First-principles data

Within DFT-r2SCAN, SmZn12 (I4/mmm) is found to have an average volume of samarium atoms by Bader partitioning of 18.9 Å3 and an average volume of zinc atoms by Bader partitioning of 14.9 Å3.
Within DFT-r2SCAN, La2PtAuGe4 (Amm2) is found to have an average volume of lanthanum atoms by Bader partitioning of 22.7 Å3, an average volume of platinum atoms by Bader partitioning of 23.5 Å3, an average volume of gold atoms by Bader partitioning of 23.8 Å3 and an average volume of germanium atoms by Bader partitioning of 20.3 Å3.
Ca4Cu4Si3 (Cmcm) was studied in DFT-r2SCAN, where its average volume of calcium atoms by Bader partitioning equals 14.7 Å3, its average volume of copper atoms by Bader partitioning equals 18.7 Å3 and its average volume of silicon atoms by Bader partitioning equals 27.6 Å3.
SrAgScTe3 (Cmcm) was studied in r2SCAN+rVV10, where its average volume of silver atoms by Bader partitioning equals 21.2 Å3, its average volume of strontium atoms by Bader partitioning equals 20.4 Å3, its average volume of scandium atoms by Bader partitioning equals 12.3 Å3 and its average volume of tellurium atoms by Bader partitioning equals 39.6 Å3.